Simulation summary

1. alpha-GaN, nearest-neighbor Mn_Ga–P_N pair, charge +2, spin 1, about C3v symmetry, nucleus: P with 1 Mn at 2.16 Å and 3 Ga at 2.27 Å, part of the defect, 2.16 Å from the atom with the most spin: PBEsol on HSE06 geometries spin-up minus spin-down electron count in the atom's Voronoi cell -0.008 electrons
2. silicon vacancy (V_Si) in the vicinity of the Si(001)-Si₂N₂O interface, 5.0 Å on the Si side of interface 2, site bonded to 4 Si atoms: HISS (remark: one site in one model; shallow levels aren't counted; a nearby site is lower; a lower state of another sort isn't counted; its rebonding leaves an atom further out short of a bond) equilibrium trap charge state with EF at Ev of Si 2 e, equilibrium charge state at EF = EC in Si -1 e
3. fluorinated (111) surface of cubic bixbyite In₂O₃ with 3.4 bridging F atoms per nm², O atom (in C5HF6O2; bonded to C, and to In of the surface; one of 2 alike) of reacted hexafluoroacetylacetone (enol) (split into C5HF6O2 (on In) and H (on O)), areal coverage of 0.56 per square nanometer: PBEsol ΔSCF on r2SCAN+rVV10 geometries (remark: its lab check passed, but had no case like this; other products may be lower) O 1s binding energy (referenced to the vacuum level of the adsorbate-free surface, calibrated to one measured line) 537.66 eV, O 1s relative binding energy (substrate line set to zero) 2.08 eV
4. reactant complex of the gas-phase ligand exchange NiH(tmeda)Cl + AlH3 → NiH2(tmeda) + AlH2Cl, triplet; tmeda: tetramethylethylenediamine: ωB97X-D3(BJ) Ni-Cl internuclear distance for the bond broken in going from reactants to products 2.24 Å, Mayer bond order of the Ni–Cl bond broken in the reaction 0.81, Al-H internuclear distance for the bond broken in going from reactants to products 1.68 Å, Mayer bond order of the Al–H bond broken in the reaction 0.61, distance between the Ni and H atoms that become bonded in the reaction 1.77 Å, Ni-H MBO (bond formed on reaction) 0.34
5. GaMe3 adsorbed on bare 4H-SiC(11-20), coverage 0.93 per nm², reacted: split into GaC2H6 (on C) and CH3 (on Si), 1 Ga-C bond opened: rev-vdW-DF2//r2SCAN+rVV10 (remark: the same calculation in r2SCAN+rVV10 missed its lab check; other products may be lower) reactive chemisorption energy, gas-phase reference (negative = exothermic) -3.11 eV
6. an interstitial H2 molecule in amorphous Ga-Zn oxide (Ga:Zn = 1:5), mean over sites beside voids: HSE06 + transition-state theory with r2SCAN prefactors (remark: a learned potential made the glass; not checked against measurements) log10 of the hop frequency (s⁻¹) of H₂ over its lowest migration barrier at 100 °C, q = 0 0.3, log10 of the hop frequency (s⁻¹) of H₂ over its lowest migration barrier at 250 °C, q = 0 3.7, log10 of the hop frequency (s⁻¹) of H₂ over its lowest migration barrier at 400 °C, q = 0 5.6
7. hexagonal La2O3 [P-3m1], Y on La's site next to interstitial O, in its lowest form at each charge: DD-r2SCAN (remark: not checked against measurements) (2-/0) thermodynamic transition level above the valence band edge 2.76 eV, pressure dependence of the (0/-2) level above EV, d(ET − EV)/dP 31 meV/GPa, pressure dependence of the (0/-2) level depth below EC, d(EC − ET)/dP -28 meV/GPa
8. bare W(100) surface, one impact of a neutral 25 eV He atom, normal incidence, aim line 1.16 Å off one topmost W and 1.63 Å off a second topmost W, 0 K, frame of greatest force on the projectile: RPBE on r2SCAN geometries (remark: not checked against measurements; one trajectory, not a mean) PE vs. resting slab + distant projectile 22.56 eV
9. m-ZrO₂, point defect Ni_Zr, net magnetization 2 μB (q = -2), 1 μB (q = -3): r2SCAN (remark: the carrier changes its orbital on the way; one vibration describes it poorly; one charge would lose its carrier to a band; the host also self-traps holes; from an extrapolated curve; such barriers missed their lab check, and real ones can be far lower) ΔEb for h⁺ capture (Marcus), initial charge state -3 1.43 eV
10. hydroxylated α-Al₂O₃(0001) with 15.3 bridging OH per nm², reaction O-H* + GeH4 → O-GeH3* + H2 (first ligand exchange), cell area 1.37 nm²: transition-state theory on rev-vdW-DF2//r2SCAN+rVV10 (remark: r2SCAN+rVV10 missed its lab check on barriers) log10 of the reaction rate per free site (s⁻¹) from the gas phase at 1 Torr and 100 °C -21.5, log10 of the reaction rate per free site (s⁻¹) from the gas phase at 1 Torr and 200 °C -16.5, log10 of the reaction rate per free site (s⁻¹) from the gas phase at 1 Torr and 300 °C -13.3, log10 of the reaction rate per free site (s⁻¹) from the gas phase at 1 Torr and 400 °C -11.0, log10 k for the surface reaction of the adsorbed reactant (k in s⁻¹, 100 °C) -15.0, log10 k for the surface reaction of the adsorbed reactant (k in s⁻¹, 200 °C) -9.6
11. adsorbed SiCl₃ on the Ni-terminated δ-phase Ni₂Si(100) slab (lattice parameters b < a < c) with a preadsorbed Si coverage of 15.3 nm⁻², supercell area of 1.05 nm²: rev-vdW-DF2 q_ads (Bader) -0.32 e, work-function difference between the surface with and without the adsorbate 0.37 eV, wavenumber of the stiffest harmonic adsorbate mode 531 cm-1
12. bare Pd(111), recoil ejection of Pd from the surface, kick along the outward normal to the Pd atom, which has 9 Pd-Pd bonds to the surface and is outermost, 0.79 nm² cell at 0 K: r2SCAN molecular dynamics (remark: this method missed its lab check on differences between elements' cohesive energies; r2SCAN probably overstates the slab's magnetism; from the kinematics of one elastic head-on hit from behind, so not a sputtering threshold) minimum He ion energy needed to transfer the threshold recoil energy 39.3 eV, minimum Ne ion energy needed to transfer the threshold recoil energy 10.2 eV, minimum Ar ion energy needed to transfer the threshold recoil energy 6.92 eV, minimum Kr ion energy needed to transfer the threshold recoil energy 5.57 eV, minimum Xe ion energy needed to transfer the threshold recoil energy 5.55 eV, threshold electron energy for knock-on ejection 219 keV
13. Si₂N₂O, knocked-on nitrogen atom, sinoite lattice with c < b < a, 3-fold Si-coordinated site, cell size 200 atoms, temperature 0 K, [-0.17 1 -0.64] knock-on, 54° off the vector to a bonded neighbour, Si atom 1.0 Å ahead with a lateral offset of 1.4 Å: r2SCAN molecular dynamics max. KE of any other atom (E_PKA = 11.9 eV) 1.0 eV, max. KE of any other atom (E_PKA = 14.3 eV) 1.2 eV, max. KE of any other atom (E_PKA = 15.7 eV) 1.6 eV, max. KE of any other atom (E_PKA = 17.2 eV) 1.1 eV
14. single Zn adatom at a square-microfacet (A-type) step on the Ag(111) surface: transition-state theory on PBEsol with r2SCAN+rVV10's prefactor (remark: the same calculation in r2SCAN+rVV10 missed its lab check on barriers) Γ_hop per path for step descent at 25 °C 5.8e+08 s⁻¹, Γ_hop per path for step descent at 100 °C 3e+09 s⁻¹, Γ_hop per path for step descent at 250 °C 2e+10 s⁻¹, Γ_hop per path for step descent at 400 °C 5.5e+10 s⁻¹
15. Cu substituted for Co at the Σ3 (112)[11̄0] STGB in cubic fluorite-type CoSi₂, most stable solute configuration, Γ = 1/1.04 atoms/nm²: r2SCAN d_min(Cu-Si) at the Cu solute 2.31 Å, d_min(Cu-Co) at the Cu solute 2.41 Å, Cu solute charge from Bader analysis -0.65 e, Voronoi polyhedral volume of the Cu solute atom 11.7 Å³
16. amorphous InGaO_x (In/Ga = 2/1), In atom (neighbours O at 2.08, 2.12, 2.17, 2.20, 2.21 and 2.62 Å; nearest metal Ga at 3.13 Å; 2.52 Å from the defect) at an O vacancy (charge +2; the missing O was bonded to 3 In and 1 Ga; nearest metals In at 2.4 Å, Ga at 2.5 Å, In at 2.5 Å, In at 2.6 Å and Ga at 3.3 Å): HSE06 on r2SCAN geometries (remark: such values missed their lab check, which had only other elements; a learned potential made the glass; includes a lasting rearrangement of the glass) ¹¹⁵In quadrupolar coupling constant C_Q 297 MHz, EFG tensor asymmetry 0.35
17. amorphous GaZnO_x (Ga/Zn = 1/1), Ga atom (bonded to 4 O; 1.63 Å from the defect) at an O vacancy (charge +2; the missing O was bonded to 2 Ga and 1 Zn; nearest metals Ga at 1.6 Å, Ga at 2.0 Å, Zn at 2.0 Å, Zn at 3.0 Å and Zn at 3.4 Å): HSE06 on r2SCAN geometries (remark: such values missed their lab check; a learned potential made the glass; includes a lasting rearrangement of the glass) ⁷¹Ga quadrupolar coupling constant C_Q 16.4 MHz
18. aqueous conversion of [Zn(C6H8N3O2)(H2O)3]⁺ (octahedral, singlet, ligand bound by 1 amine N, 1 carboxyl O and 1 ring N, protonated at ring N) to [Zn(C6H8N3O2)(H2O)]⁺ (tetrahedral, singlet, ligand bound by 1 amine N, 1 carboxyl O and 1 ring N, protonated at ring N), balanced by liquid water; ligand, in any protonation state: L-histidinate: r2SCAN-D4/SMD//B3LYP-D4 with no outer waters (remark: not checked against measurements) ΔG⦵ at 25 °C 23.8 kJ/mol
19. hafnium zirconium oxide (HfZrO₄) [Pc], point defect Si_Hf, net magnetization 1 μB (q = -1), 0 μB (q = -2): HSE06 (remark: the host also self-traps holes; such energies were too low in their lab check) Eem for hole capture at q = -2 (vertical, if radiative) 3.62 eV
20. gaseous IrH(PF3)2, name: hydridobis(trifluorophosphine)iridium: binary-encounter-Bethe (BEB) theory on G0W0 levels//ωB97X-D3(BJ) (remark: not checked against measurements) electron-impact TICS at 10 eV 0.362 Å², electron-impact TICS at 12 eV 1.26 Å², electron-impact TICS at 15 eV 2.72 Å², electron-impact TICS at 20 eV 5.79 Å², electron-impact TICS at 30 eV 11.5 Å², electron-impact TICS at 50 eV 16.9 Å²
21. Al(100) surface carrying 9.4 adsorbed sulfur atoms per nm², with no termination before adsorption, 1.27 nm² supercell: RPBE//r2SCAN+rVV10 (remark: a rebuilt layer, which a real surface needn't reach; r2SCAN+rVV10 missed its lab check on level shifts) WF 4.62 eV, change in work function from the unmodified surface 0.38 eV
22. O-site H (H_O) in a low-density amorphous InGaZnO₄ model (4.75 g/cm³), average of 5 sites, each surrounded by 2 In + 1 Ga: HSE06 (remark: a learned potential made the glass; not checked against measurements) min. hopping barrier (single hop), H moving among metals, charge state +1 1.69 eV
23. monoclinic Ga₂O₃, nearest-neighbor N_O–Hᵢ pair, O site, CN = 3 (Ga), d_avg = 1.91 Å, M = 1 μB (q = +3), 0 μB (q = +2), metastable at q = +2: DD-r2SCAN (remark: the pair isn't bound at some charges) ΔQ (+3/+2) 4.10 amu^½ Å, max. atomic displacement, +3/+2 0.42 Å
24. pristine Ti(0001), ordered monolayer of the phosphonic acid C10H6F17O3P (R-PO(OH)2 → RPO3H* + ½ H2, R = 1H,1H,2H,2H-perfluorodecyl), Γ = 3.37 molecules nm⁻², 1/cell: rev-vdW-DF2 (remark: r2SCAN+rVV10's magnetism here may be an artefact; a packing with broken molecules is lower, so the layer may not last; without spin, though the layer may be magnetic) count of tail torsion angles in the gauche state 0 per cell, avg. no. of bonds to substrate 6 per molecule, average O–Ti bond length (molecule–surface) 2.30 Å